{"compound": "bare tetragonal SrTiO3(001), TiO2-ended", "system": "etch step CF3I(g) → CF3 (on 1 O and 1 Ti) + I (on 1 Ti) (CF3I breaking its C-I bond), 1.21 nm² cell", "method": "r2SCAN+rVV10", "iodine-carbon distance in the transition-state geometry, for the bond that breaks [Å]": 2.63, "minimum possible magnitude of the TS imaginary frequency [cm-1]": 322}